First-principles data

Crystal, Symmetry, Case, experiment, Method, Remark, Result
trigonal InMoN2, P-31m, -, -, r²SCAN, -, mean atomic volume 13 A^3/atom
rhombohedral MoF3 (molybdenum(III) fluoride), R-3c, -, -, r2SCAN+U, -, compression modulus 26 GPa
AgRuPO5, I4/mmm, -, -, r2SCAN+rVV10, -, mean atomic volume 11 A^3/atom
tetragonal PrCoH, I4_1/amd, -, -, r²SCAN, 4f moments left out, maximum local moment m_max 1.76 Bohr magnetons; net magnetization 0.28 T; magnitude of the spin polarization at the Fermi level 10 %; ferromagnetic stabilization energy relative to the lowest competing magnetic order 11 meV per magnetic atom
YZr2NbFe8, P-4m2, "double counting: fixed, bands: r2scan, kelvin: 600", -, r2SCAN+DMFT at 600 K with a fixed double counting, -, magnetic-ion contribution to the states at the poorer edge of the DMFT gap (0 if there is no gap or a wide band sets it) 0.00 %
Hf2WO7, P4/nmm, -, -, r2SCAN+rVV10, -, mean atomic volume 15 A^3/atom
rhombohedral ZrW, R-3m, -, -, r²SCAN, the magnetic order is undecided, maximum local moment m_max 0.34 Bohr magnetons; net magnetization 0.03 T; magnitude of the spin polarization at the Fermi level 4 %; ferromagnetic stabilization energy relative to the lowest competing magnetic order 0.0 meV per magnetic atom
cubic FeCo2Ni, Fm-3m, -, -, r²SCAN, -, formation enthalpy 0.0 eV atom⁻¹
cubic MgMnNi4, F-43m, -, -, r²SCAN, -, density 7.01 g cm⁻³; formation energy ΔE_cp relative to the most competing phases 36 meV/atom; cohesive energy 4.09 eV atom⁻¹; N(E_F) 0.74 per eV per atom
ScNi2Pd4, Pmma, -, -, r²SCAN, the magnetic order is undecided, maximum local moment m_max 0.83 Bohr magnetons; net magnetization 0.18 T; magnitude of the spin polarization at the Fermi level 43 %; ferromagnetic stabilization energy relative to the lowest competing magnetic order 0.0 meV per magnetic atom
tetragonal Ir2MnSi, I4/mmm, -, -, r²SCAN, -, density 14.52 g cm⁻³; formation energy ΔE_cp relative to the most competing phases 79 meV/atom; cohesive energy 6.08 eV atom⁻¹; N(E_F) 0.28 per eV per atom
tetragonal TaV4CoGa4, P4/m, -, -, r²SCAN, -, density 8.47 g cm⁻³; formation energy ΔE_cp relative to the most competing phases 96 meV/atom; cohesive energy 4.49 eV atom⁻¹; N(E_F) 0.41 per eV per atom
FeRuP3, C2/m, -, -, r2SCAN+rVV10, -, mean atomic volume 14 A^3/atom
MnCo7Al6, R-3, -, -, r²SCAN, -, density 6.58 g cm⁻³; formation energy ΔE_cp relative to the most competing phases 22 meV/atom; cohesive energy 4.60 eV atom⁻¹; N(E_F) 0.36 per eV per atom
tetragonal Ni3B2, P4/mbm, -, -, r²SCAN, -, formation enthalpy -0.2 eV atom⁻¹
monoclinic CuWO4 (cupric tungstate), P2/c, -, -, r2SCAN+U, -, energy gain of the most stable altermagnetic configuration over the lowest non-altermagnetic one -1.2 meV per magnetic atom
tetragonal CrWO4, I4_1md, -, -, HSE06, -, computed bandgap energy 1.2 eV
D022 titanium trialuminide, -, -, -, r²SCAN, -, mean atomic volume 16 A^3/atom
orthorhombic Fe2Ni3Si3, Cmcm, -, -, r²SCAN, -, maximum local moment m_max 2.34 Bohr magnetons; net magnetization 0.00 T; magnitude of the spin polarization at the Fermi level 0.00 %; ferromagnetic stabilization energy relative to the lowest competing magnetic order -55 meV per magnetic atom
monoclinic P12O25, P2_1/m, -, -, HSE06, -, computed bandgap energy 5.9 eV
tetragonal Fe5Si3, I4/mcm, "double counting: fixed, bands: pbesol, kelvin: 300", "Fe5Si3 (P63/mcm): band gap = 0 eV (metallic, no gap)", "PBEsol+DMFT at 300 K with a fixed double counting, paramagnetic", -, DMFT bandgap E_g in the PM phase 0.0 eV; DMFT mass enhancement 1/Z 2.88; γ_DMFT per f.u. 97.7 mJ/(mol K²); largest long-lived local moment along one axis in paramagnetic DMFT 0.95 Bohr magnetons; largest unscreened (instantaneous) local moment along one axis within DMFT 1.98 Bohr magnetons
InSn3Sb, Imm2, -, -, r2SCAN+rVV10, -, computed bandgap energy 0.0 eV
rhombohedral CoRh3O6, R3, -, -, r2SCAN+U, -, computed bandgap energy 0.0 eV
orthorhombic MnFeAs2, Pmn2_1, -, -, r²SCAN, -, mean atomic volume 16 A^3/atom
monoclinic LaCO, C2/m, -, -, r2SCAN+rVV10, -, total magnetic moment per atom 0.0 Bohr magnetons per atom
hexagonal WNi3P4, P-6m2, -, -, r2SCAN+rVV10, -, mean atomic volume 13 A^3/atom
rhombohedral CuFeRu2O6, R3, -, -, r2SCAN+U, -, density 6.68 g cm⁻³; formation energy ΔE_cp relative to the most competing phases 119 meV/atom; N(E_F) 0.30 per eV per atom
triclinic Nb2SeO6, P-1, -, -, r2SCAN+rVV10, -, density 4.94 g cm⁻³; formation energy ΔE_cp relative to the most competing phases 49 meV/atom; cohesive energy 6.07 eV atom⁻¹
trigonal Li2Mn3GeO6, P-31m, -, -, r2SCAN+U, -, mean atomic volume 11 A^3/atom
Ga2TeSe2, I41md, -, -, r2SCAN+rVV10, -, density 4.98 g cm⁻³; formation energy ΔE_cp relative to the most competing phases -10 meV/atom; cohesive energy 3.39 eV atom⁻¹
orthorhombic CaSc2O4 (calcium scandium oxide), Pmmn, (100)-oriented surface, -, r²SCAN, -, surface energy σ 1.2 J/m²
Cs2LaF5, Pnma, -, -, PBE0, -, computed bandgap energy 9.2 eV